Within LDA, a freestanding sheet of SrHfTe6 (Amm2, #38) (2 layers thick) is found to have a calculated E_gap of 0.00 eV.
A (10-10)-oriented surface of trigonal potassium hexafluorogermanate (film 14.6 angstroms in thickness) was studied in RPBE, where its calculated lowest direct band-gap energy E_dir equals 6.222 eV.
Within MACE-MPA-0 (machine-learned potential), a (001)-oriented surface of scheelite strontium tungstate (film 8.9 angstroms in thickness) is found to have a surface energy σ of 0.48 J m-2.
A neutral Sn-on-Si antisite in SnSiO4 (P-421m) (24-atom cell, from the pure elements) was studied in LDA (remark: doubtful), where its defect formation enthalpy ΔHf equals 3.86 eV.